Calculated properties

Formula  Symmetry  Functional  Remark  Result
cubic V$_4$WNb  F-43m  HSE  -  Poisson's ratio (Voigt–Reuss–Hill average) 0.332; polycrystalline longitudinal sound velocity 6.262 km s⁻¹; transverse sound velocity v$_t$ of the polycrystalline aggregate 3.138 km s⁻¹; θ$_D$ from the mean sound velocity 431.2 K
cubic RhZrLiGe  F-43m  GGA-PBEsol  -  Poisson's ratio (Voigt–Reuss–Hill average) 0.294; polycrystalline longitudinal sound velocity 5.625 km s⁻¹; transverse sound velocity v$_t$ of the polycrystalline aggregate 3.037 km s⁻¹; θ$_D$ from the mean sound velocity 411.2 K
Zn2SCl2  P-3m1  rVV10  doubtful: two programs disagree under rVV10  Poisson's ratio (Voigt–Reuss–Hill average) 0.298
orthorhombic Ni$_2$Co$_2$PdPt  Imm2  GGA-PBEsol  -  Poisson's ratio (Voigt–Reuss–Hill average) 0.333; polycrystalline longitudinal sound velocity 5.258 km s⁻¹; transverse sound velocity v$_t$ of the polycrystalline aggregate 2.631 km s⁻¹; θ$_D$ from the mean sound velocity 383.9 K
cubic In$_2$Pd  Fm-3m  PET-OMAD-S (machine-learned potential)  -  Poisson's ratio (Voigt–Reuss–Hill average) 0.386; polycrystalline longitudinal sound velocity 3.539 km s⁻¹; transverse sound velocity v$_t$ of the polycrystalline aggregate 1.526 km s⁻¹; θ$_D$ from the mean sound velocity 184.8 K
fluorite-type barium bromide  Fm-3m  GGA-PBEsol  -  Poisson's ratio (Voigt–Reuss–Hill average) 0.337; polycrystalline longitudinal sound velocity 3.064 km s⁻¹; transverse sound velocity v$_t$ of the polycrystalline aggregate 1.519 km s⁻¹; θ$_D$ from the mean sound velocity 152.7 K
cubic TcRbF$_6$  Fm-3m  AM05  -  Poisson's ratio (Voigt–Reuss–Hill average) 0.382
Mg7In  Fm-3m  GGA-PBEsol  -  Poisson's ratio (Voigt–Reuss–Hill average) 0.261; polycrystalline longitudinal sound velocity 5.106 km s⁻¹; transverse sound velocity v$_t$ of the polycrystalline aggregate 2.905 km s⁻¹; θ$_D$ from the mean sound velocity 340.5 K
orthorhombic AlGaCuHf  Pmmm  GGA-PBEsol  -  Poisson's ratio (Voigt–Reuss–Hill average) 0.250; polycrystalline longitudinal sound velocity 5.028 km s⁻¹; transverse sound velocity v$_t$ of the polycrystalline aggregate 2.902 km s⁻¹; θ$_D$ from the mean sound velocity 384.9 K
cubic SnRh$_6$Sb  Fm-3m  GGA-PBEsol  -  Poisson's ratio (Voigt–Reuss–Hill average) 0.318; polycrystalline longitudinal sound velocity 5.507 km s⁻¹; transverse sound velocity v$_t$ of the polycrystalline aggregate 2.844 km s⁻¹; θ$_D$ from the mean sound velocity 385.3 K
orthorhombic Co$_2$LuGdSi$_2$  Imma  GGA-PBEsol  -  Poisson's ratio (Voigt–Reuss–Hill average) 0.262; polycrystalline longitudinal sound velocity 4.644 km s⁻¹; transverse sound velocity v$_t$ of the polycrystalline aggregate 2.639 km s⁻¹; θ$_D$ from the mean sound velocity 343.5 K
orthorhombic NiRhIrHf  Pmmm  GGA-PBEsol  -  Poisson's ratio (Voigt–Reuss–Hill average) 0.287; polycrystalline longitudinal sound velocity 5.148 km s⁻¹; transverse sound velocity v$_t$ of the polycrystalline aggregate 2.812 km s⁻¹; θ$_D$ from the mean sound velocity 385.5 K
cubic AlLiCs$_2$Cl$_6$  Fm-3m  vdW-DF-cx  -  Poisson's ratio (Voigt–Reuss–Hill average) 0.243; polycrystalline longitudinal sound velocity 3.933 km s⁻¹; transverse sound velocity v$_t$ of the polycrystalline aggregate 2.291 km s⁻¹; θ$_D$ from the mean sound velocity 260.2 K
BaSr2As2  P-3m1  GGA-PBEsol  -  Poisson's ratio (Voigt–Reuss–Hill average) 0.290; polycrystalline longitudinal sound velocity 3.444 km s⁻¹; transverse sound velocity v$_t$ of the polycrystalline aggregate 1.873 km s⁻¹; θ$_D$ from the mean sound velocity 189.7 K
cubic GaAuTi  F-43m  r²SCAN  -  Poisson's ratio (Voigt–Reuss–Hill average) 0.331; polycrystalline longitudinal sound velocity 4.593 km s⁻¹; transverse sound velocity v$_t$ of the polycrystalline aggregate 2.311 km s⁻¹; θ$_D$ from the mean sound velocity 291.9 K
cubic Au$_5$Sc  F-43m  r²SCAN  -  Poisson's ratio (Voigt–Reuss–Hill average) 0.409; polycrystalline longitudinal sound velocity 3.394 km s⁻¹; transverse sound velocity v$_t$ of the polycrystalline aggregate 1.332 km s⁻¹; θ$_D$ from the mean sound velocity 169.1 K
Ir7In  Fm-3m  LDA  -  Poisson's ratio (Voigt–Reuss–Hill average) 0.273; polycrystalline longitudinal sound velocity 5.361 km s⁻¹; transverse sound velocity v$_t$ of the polycrystalline aggregate 2.995 km s⁻¹; θ$_D$ from the mean sound velocity 407.5 K
cubic TiRbFrCl$_6$  F-43m  HSE  -  Poisson's ratio (Voigt–Reuss–Hill average) 0.288; polycrystalline longitudinal sound velocity 2.181 km s⁻¹; transverse sound velocity v$_t$ of the polycrystalline aggregate 1.190 km s⁻¹; θ$_D$ from the mean sound velocity 124.8 K
rock salt calcium selenide  Fm-3m  PET-OMAD-S (machine-learned potential)  -  Poisson's ratio (Voigt–Reuss–Hill average) 0.224; polycrystalline longitudinal sound velocity 4.819 km s⁻¹; transverse sound velocity v$_t$ of the polycrystalline aggregate 2.874 km s⁻¹; θ$_D$ from the mean sound velocity 322.8 K
Heusler TaRu2Al  Fm-3m  GGA-PBEsol  -  Poisson's ratio (Voigt–Reuss–Hill average) 0.271; polycrystalline longitudinal sound velocity 6.171 km s⁻¹; transverse sound velocity v$_t$ of the polycrystalline aggregate 3.459 km s⁻¹; θ$_D$ from the mean sound velocity 471.6 K
LaCuSn  F-43m  GGA-PBEsol  -  Poisson's ratio (Voigt–Reuss–Hill average) 0.286; polycrystalline longitudinal sound velocity 4.105 km s⁻¹; transverse sound velocity v$_t$ of the polycrystalline aggregate 2.246 km s⁻¹; θ$_D$ from the mean sound velocity 256.9 K
cubic Zn$_7$Hf  Fm-3m  GGA-PBEsol  -  Poisson's ratio (Voigt–Reuss–Hill average) 0.361; polycrystalline longitudinal sound velocity 3.900 km s⁻¹; transverse sound velocity v$_t$ of the polycrystalline aggregate 1.817 km s⁻¹; θ$_D$ from the mean sound velocity 245.0 K
cubic RhW$_2$  Fd-3m  HSE  -  Poisson's ratio (Voigt–Reuss–Hill average) 0.356; polycrystalline longitudinal sound velocity 4.809 km s⁻¹; transverse sound velocity v$_t$ of the polycrystalline aggregate 2.271 km s⁻¹; θ$_D$ from the mean sound velocity 302.3 K
cubic Cu$_4$AgNb  F-43m  HSE  -  Poisson's ratio (Voigt–Reuss–Hill average) 0.301; polycrystalline longitudinal sound velocity 5.093 km s⁻¹; transverse sound velocity v$_t$ of the polycrystalline aggregate 2.718 km s⁻¹; θ$_D$ from the mean sound velocity 379.1 K